DFT results

ordered W$_{0.75}$Mo$_{0.25}$Se$_{2}$ (P$\bar{6}$m2)
functional: rev-vdW-DF2
hole mass (harmonic mean over directions): 0.952 m_e

ordered Cd$_{0.25}$Mg$_{0.5}$Zn$_{0.25}$S$_{0.75}$Se$_{0.25}$ (Cm), +2.4% biaxial (001) strain at constant perpendicular cell length
functional: LDA
hole mass (harmonic mean over directions): 0.403 m_e
energy relative to the unstrained cell: 10.50 meV/atom
mean in-plane stress, positive in tension: 2.947 GPa

GeBi$_{3}$SbTe$_{7}$ (P3m1), +2.4% uniaxial deformation along [11$\bar{2}$0]
functional: LDA
remark: doubtful: the gap is so narrow that the bands may be inverted
hole mass (harmonic mean over directions): 0.054 m_e

Ba$_{2}$TiSnO$_{6}$ (P4/mmm), -1% (110) biaxial strain
functional: r2SCAN
remark: doubtful
hole mass (harmonic mean over directions): 1.168 m_e

ordered GeS$_{0.5}$Se$_{0.25}$Te$_{0.25}$ (Pm), -1% (001) biaxial strain
functional: LDA
hole mass (harmonic mean over directions): 0.511 m_e

TiSi3O8 (C2)
functional: PBE
remark: doubtful
hole mass (harmonic mean over directions): 2.453 m_e

ordered Mo$_{0.5}$W$_{0.5}$Te$_{2}$ (C2/m), +2.4% uniaxial deformation along [010]
functional: rev-vdW-DF2
remark: doubtful
hole mass (harmonic mean over directions): 1.356 m_e

t-hafnia, +4.5% (001) biaxial strain
functional: PBEsol
remark: doubtful
hole mass (harmonic mean over directions): 1.253 m_e
energy relative to the unstrained cell: 76.29 meV/atom